Formula, Case, Theory, Remark, Result
clean (111) surface of platinum, "one impact of a neutral 6.8 eV Xe atom, incident axis tilted 30° from the surface normal, two top-layer Pt atoms 1.27 and 1.59 Å off axis, slab T = 0 K, depth from the top host atom (+ below, − above)", r²SCAN molecular dynamics, "one trajectory, not a mean", projectile nearest-neighbour distance after 120.9 fs 2.40 Å; projectile nearest-neighbour distance after 156.9 fs 2.59 Å; projectile nearest-neighbour distance after 192.9 fs 3.03 Å; projectile nearest-neighbour distance after 228.9 fs 3.48 Å; projectile nearest-neighbour distance after 300.9 fs 4.37 Å; projectile nearest-neighbour distance after 336.9 fs 4.74 Å
bare W(100), "one impact of a neutral 15 eV He atom, incident along the normal, on a line that passes 1.18 Å from W at the top and 1.79 Å from W at the top, slab at 0 K, depths below the host's highest atom, negative above it", r²SCAN molecular dynamics, "one trajectory, not a mean", projectile nearest-neighbour distance after 13.7 fs 1.49 Å; projectile nearest-neighbour distance after 17.1 fs 1.44 Å; projectile nearest-neighbour distance after 27.6 fs 1.66 Å; projectile nearest-neighbour distance after 36.9 fs 1.48 Å; projectile nearest-neighbour distance after 42.3 fs 2.14 Å; projectile nearest-neighbour distance after 49.9 fs 3.85 Å
(100)-oriented Si slab with a 2×1 reconstruction and every dimer atom singly terminated by Br, "one impact of a neutral 50 eV Ar atom, incident along the normal, aimed at a point 0.1 Å from the highest atom, which is Br, on a line that passes 0.10 Å from Br 2.1 Å above the top and 0.70 Å from Si at the top, slab at 0 K, depths below the host's highest atom, negative above it", r²SCAN molecular dynamics, "one trajectory, not a mean", projectile nearest-neighbour distance after 43.5 fs 4.08 Å
rearranged form of amorphous SiO2 with F, "one impact of a neutral 35 eV Ar atom, incident along the normal, aimed at a point 0.1 Å from the middle of the widest gap between the top atoms, on a line that passes 1.84 Å from F 0.5 Å below the top and 1.56 Å from O 1.2 Å below the top, slab at 0 K, depths below the host's highest atom, negative above it", r²SCAN molecular dynamics, "one trajectory, not a mean; a learned potential made the glass", projectile nearest-neighbour distance after 1 fs 3.25 Å; projectile nearest-neighbour distance after 6 fs 2.74 Å; projectile nearest-neighbour distance after 11 fs 2.31 Å; projectile nearest-neighbour distance after 16.1 fs 2.04 Å; projectile nearest-neighbour distance after 21.6 fs 1.91 Å; projectile nearest-neighbour distance after 27.3 fs 2.09 Å